Task: estimate the rev-vdW-DF2 result for MoO$_2$Cl$_2$* → MoOCl$_2$* + O* on Mo(110) precovered with 23.2 B/nm² (simulation cell of 1.12 nm² in the surface plane).
Answer: molybdenum-oxygen distance in the activated complex (bond being broken) 2.78 Å, imaginary frequency of the transition state (magnitude, rigid slab) 44 cm-1, net Bader charge of the adsorbate at the transition state -1.21 e and change in forward activation energy on including zero-point energy 0.00 eV